1. TaMoTe4 (space group P-6m2): LDA density of states N(E) averaged over approximately EF ± 0.2 eV 0.548 states/eV per atom
2. Rb2KVF6 (space group Fm-3m): GGA-PBEsol density of states N(E) averaged over approximately EF ± 0.2 eV 0.755 states/eV per atom, spin polarization near the Fermi level 100 %